DFT results

formula; system; theory; remark; result
clean Ir(111); "surface Ir atom (bonded to 9 Ir, and to F of the adsorbate; level with the adsorbate-free surface's top heavy atom; one of 2 alike) beside reacted F2 (split into 2 × F (on Ir)), adsorbate coverage of 0.98 per nm²"; r2SCAN on r2SCAN+rVV10 geometries; other products may be lower; "atoms-in-molecules (AIM) charge on Ir in the ground state 0.33 e; Bader charge of Ir with the core hole (hole charge included) 0.14 e"
substrate-free 1L 2H-WSe2 with one Br adatom; -; rev-vdW-DF2; not checked against measurements; binding energy of the free neutral atom to the sheet (positive if bound) 0.93 eV